Computed values

r2SCAN+rVV10 predicts that the (111) facet of rock-salt PbPo (top layer a half layer of Pb, then Po, from the bulk band edges) has an ionization potential (IP) of 4.26 eV.

HSE06 predicts that the (20-1) surface of Sr2Ca(BO3)2 (space group C2/m) (ending in O over B, from the bulk band edges) has an ionization potential (IP) of 6.62 eV.

r2SCAN gives the (100) surface of CsSO3F (space group P21/c) (ending in O over O and CsS, from the bulk band edges) an ionization potential (IP) of 7.38 eV.

HSE06 gives the (0001) facet of O$_{6}$Ru$_{2}$Sr (space group P$\bar{3}$1m) (top layer a half layer of Sr, then 3 O, from the bulk band edges) an ionization potential (IP) of 4.65 eV.

HSE06 gives the (101) facet of F$_{4}$KPr (space group Pnma) (top layer F, then a half layer of F, K, a half layer of F and Pr, from the bulk band edges) (remark: 4f levels left out) an ionization potential (IP) of 9.37 eV.

r2SCAN gives the (100) facet of FePS (space group P2$_{1}$/c) (top layer S, then Fe, from the bulk band edges) an ionization potential (IP) of 5.87 eV.

r2SCAN predicts that the (111) facet of Ba$_{2}$Cu$_{3}$LiO$_{6}$ (space group Fmmm) (top layer a half layer of Cu, then O, from the bulk band edges) has an ionization potential (IP) of 4.24 eV.

HSE06 gives the (112) facet of Ba$_{5}$FSb$_{3}$ (space group I4/mcm) (top layer a half layer of Ba$_{2}$F$_{2}$, then Ba, from the bulk band edges) an ionization potential (IP) of 2.39 eV.

r2SCAN predicts that the (111) facet of Ba$_{2}$HfO$_{6}$Pt (space group Fm$\bar{3}$m) (top layer a half layer of Pt, then BaO$_{3}$, from the bulk band edges) has an ionization potential (IP) of 4.41 eV.

r2SCAN+U predicts that the (010) facet of Ba$_{2}$MnO$_{3}$ (space group C2/c) (top layer a half layer of Mn$_{4}$O$_{2}$, then 2 O, from the bulk band edges) has an ionization potential (IP) of 3.25 eV.

HSE06 gives the (100) facet of cubic BaO$_{3}$Sn (top layer SnO$_{2}$, then BaO, from the bulk band edges) an ionization potential (IP) of 6.58 eV. Measurements on BaO3Sn (Pm-3m) find an ionisation energy of 7.01 eV.

HSE06 predicts that the (001) facet of C$_{6}$CoCs$_{2}$N$_{6}$Rb (space group P2$_{1}$/c) (top layer a half layer of Cs$_{2}$N$_{2}$, then C, from the bulk band edges) has an ionization potential (IP) of 7.65 eV.

r2SCAN gives the (001) facet of Ba$_{4}$O$_{10}$Sn$_{3}$ (space group Cmce) (top layer a half layer of O, then O, from the bulk band edges) an ionization potential (IP) of 6.44 eV.

HSE06 predicts that the (11$\bar{2}$0) facet of Ba$_{2}$BiO$_{6}$Sb (space group R$\bar{3}$) (top layer a half layer of O, then O, from the bulk band edges) has an ionization potential (IP) of 5.51 eV.

HSE06 predicts that the (101) facet of Cu$_{2}$GaInSe$_{4}$ (space group I$\bar{4}$) (top layer Cu, then Se and Cu, from the bulk band edges) has an ionization potential (IP) of 5.63 eV.

HSE06 gives the (10-10) surface of hexagonal La2O3 (space group P-3m1) (ending in half a plane of O over LaO, from the bulk band edges) an ionization potential (IP) of 5.56 eV.